Calculated properties

transition-state theory on r2SCAN+rVV10 gives the etch step (*O)3SiF + H2O(g) → (*O)2SiF(OH) + *OH (H2O breaking the Si-O back bond) on amorphous SiO2 with 4.1 F per nm² (at the Si that starts bonded to F at 1.56, O at 1.61, O at 1.62 and O at 1.64 Å, whose 1.62 Å bond breaks, 1.45 nm² cell) (remark: this method missed its lab check on barriers; one patch of a glass that a learned potential made; one site of one small amorphous model; the surface is metastable, as it has a lower form) a log10 of the rate of crossing the barrier in s⁻¹ (from the gas at 1 Torr, per free site, 25 °C) of -13.6, a log10 of the rate of crossing the barrier in s⁻¹ (from the gas at 1 Torr, per free site, 250 °C) of -7.0, a log10 of the rate of crossing the barrier in s⁻¹ (from the gas at 1 Torr, per free site, 600 °C) of -3.3, a log10 of the rate constant of crossing the barrier in s⁻¹ (from the adsorbed state, 25 °C) of -8.6, a log10 of the rate constant of crossing the barrier in s⁻¹ (from the adsorbed state, 250 °C) of -0.1 and a log10 of the rate constant of crossing the barrier in s⁻¹ (from the adsorbed state, 600 °C) of 4.3.
transition-state theory on RPBE//r2SCAN+rVV10 gives the reaction AsCl3(g) → AsCl2* + Cl* (dissociative adsorption) at the two atoms of one dimer (bare Ge and bare Ge) on otherwise H-saturated Ge(001)(2×1) (slab model with a 2.56 nm² lateral cell) (remark: r2SCAN+rVV10 missed its lab check on barriers; a barrierless path may exist) a log10 of the rate of crossing the barrier in s⁻¹ (from the gas at 1 Torr, per free site, 300 °C) of -0.3, a log10 of the rate of crossing the barrier in s⁻¹ (from the gas at 1 Torr, per free site, 400 °C) of -0.1 and a log10 of the rate of crossing the barrier in s⁻¹ (from the gas at 1 Torr, per free site, 500 °C) of 0.1.